Calculated properties

r²SCAN+rVV10 gives the (001) surface plane of K₄Ge(P₂S₆)₂ in C2/c, monoclinic (KS-terminated, with 2 S beneath) a surface energy γ of 0.21 J/m2.
r²SCAN+rVV10 predicts that the (101) surface plane of LiSrBi in Pnma, orthorhombic (Li-terminated, with Bi beneath) has a surface energy γ of 0.77 J/m2.